According to hybrid DFT (HSE06), the As_{Si}-P_{Si} complex in 4H-SiC (in its lowest form at each charge) (remark: the pair may not be bound; not checked against measurements) has a defect relaxation volume in charge state +2 at EF = E_VBM of -0.6 Å3, a relaxation volume in charge state +2 with the Fermi level at the conduction band minimum of 0.2 Å3, a linear strain dependence of the formation energy under in-plane biaxial tension on (001), defect charge +2, Fermi level pinned at the valence band edge of -52 meV/%, a lowest slope of formation energy vs. tensile strain among defect orientations, uniaxial stress along [100], charge +2, Fermi level at the valence band maximum of -21 meV/% and a formation energy change per unit tensile strain under [100] uniaxial stress, highest value over orientations, q = +2, EF at the valence band maximum of -18 meV/%.
According to hybrid DFT (HSE06), the C_{O}-S_{O} complex in monoclinic HfO2 (in its lowest form at each charge) (remark: not checked against measurements) has a relaxation volume in charge state 0 of 6.9 Å3, a strain derivative of the formation energy in charge state 0 under tensile biaxial strain in the (001) plane of -228 meV/% and a dE_f/dε (uniaxial stress ∥ [100], tensile ε > 0, q = 0) of -18 meV/%.
At the hybrid DFT (HSE06) level, Ti on Al's site next to Y on Al's site in wurtzite AlN in P63mc (in its lowest form at each charge) (remark: not checked against measurements) shows a defect relaxation volume in charge state +1 at EF = E_VBM of 14.9 Å3, a relaxation volume in charge state +1 with the Fermi level at the conduction band minimum of 21.9 Å3, a linear strain dependence of the formation energy under in-plane biaxial tension on (001), defect charge +1, Fermi level pinned at the valence band edge of -276 meV/%, a lowest slope of formation energy vs. tensile strain among defect orientations, uniaxial stress along [100], charge +1, Fermi level at the valence band maximum of -101 meV/% and a formation energy change per unit tensile strain under [100] uniaxial stress, highest value over orientations, q = +1, EF at the valence band maximum of -92 meV/%.
According to DFT (r2SCAN), the Si_{Ga}-Va_{Ga} complex in ZB GaAs (in its lowest form at each charge) has a defect relaxation volume in charge state -1 at EF = E_VBM of -18.1 Å3, a relaxation volume in charge state -1 with the Fermi level at the conduction band minimum of -35.8 Å3, a minimum dE_f/dε over defect orientations for biaxial tensile strain in the (001) plane, q = -1, EF at the VBM of 85 meV/%, a largest (most positive) strain derivative of the formation energy among defect orientations, (001) biaxial tension, charge state -1, Fermi level at the valence band maximum of 107 meV/%, a lowest slope of formation energy vs. tensile strain among defect orientations, uniaxial stress along [110], charge -1, Fermi level at the valence band maximum of 15 meV/% and a formation energy change per unit tensile strain under [110] uniaxial stress, highest value over orientations, q = -1, EF at the valence band maximum of 76 meV/%.
At the DFT (r2SCAN) level, Br migration by the interstitial mechanism in Ni3Si in Pm-3m (at rest Br takes a site of Si and pushes that atom out, at the highest saddle for diffusion in three dimensions, Br next to 6 Ni and 1 Si, host Ni displaced off the lattice sites) (remark: rough, from a coarse k-mesh) shows a trace of the relaxation volume tensor of 32.8 Å3.
At the DFT (r2SCAN) level, the Hf_{Al}-Mg_{Al} complex in α-Al2O3 (in its lowest form at each charge) (remark: not checked against measurements) shows a defect relaxation volume in charge state -1 at EF = E_VBM of 16.0 Å3 and a relaxation volume in charge state -1 with the Fermi level at the conduction band minimum of 8.0 Å3.
According to hybrid DFT (HSE06), the Co_{Zn} defect in cubic ZnTe (in its lowest form at each charge) (remark: not checked against measurements) has a relaxation volume in charge state 0 of -1.5 Å3, a strain derivative of the formation energy in charge state 0 under tensile biaxial strain in the (001) plane of 4 meV/% and a dE_f/dε (uniaxial stress ∥ [110], tensile ε > 0, q = 0) of 2 meV/%.
According to DD-r2SCAN, the In_{Ga}-Ga_{i} complex in wurtzite GaN (in its lowest form at each charge) (remark: not checked against measurements) has a defect relaxation volume in charge state +1 at EF = E_VBM of 26.2 Å3, a relaxation volume in charge state +1 with the Fermi level at the conduction band minimum of 32.3 Å3, a linear strain dependence of the formation energy under in-plane biaxial tension on (001), defect charge +1, Fermi level pinned at the valence band edge of -320 meV/%, a lowest slope of formation energy vs. tensile strain among defect orientations, uniaxial stress along [100], charge +1, Fermi level at the valence band maximum of -160 meV/% and a formation energy change per unit tensile strain under [100] uniaxial stress, highest value over orientations, q = +1, EF at the valence band maximum of -73 meV/%.
At the DFT (r2SCAN) level, the Al_{Zr}-Ta_{Hf} complex in Hf1 O4 Zr1 in Pc (an ordered alloy, in its lowest form at each charge) (remark: not checked against measurements) shows a defect relaxation volume in charge state -1 at EF = E_VBM of -5.3 Å3 and a relaxation volume in charge state -1 with the Fermi level at the conduction band minimum of -7.4 Å3.
At the hybrid DFT (HSE06) level, the Ag_{Si}-H_{i} complex in Si-I (in its lowest form at each charge) (remark: the spin is unsure) shows a relaxation volume in charge state 0 of 14.2 Å3, a strain derivative of the formation energy in charge state 0 under tensile biaxial strain in the (001) plane of -109 meV/%, a strain sensitivity of the defect formation energy under [110] uniaxial tensile stress, signed minimum over orientations (q = 0) of -71 meV/% and a dE_f/dε for uniaxial stress ∥ [110] (ε > 0 in tension, q = 0, max. over orientations) of -31 meV/%.
According to DFT (r2SCAN), interstitial O next to a vacancy of Hf in Hf2Si in I4/mcm has a point-defect relaxation volume from a 192-site supercell calculation of 2.2 Å3, a nearest defect atom–Hf distance of 2.00 Å and an O–vacancy-centre distance of 1.75 Å.
According to DFT (r2SCAN), the Sb_{i} defect in hexagonal GeO2 (in the lowest form on its migration path) (remark: a rival form or path lies close; not checked against measurements) has a defect relaxation volume in charge state +3 at EF = E_VBM of 18.9 Å3 and a relaxation volume in charge state +3 with the Fermi level at the conduction band minimum of 38.9 Å3.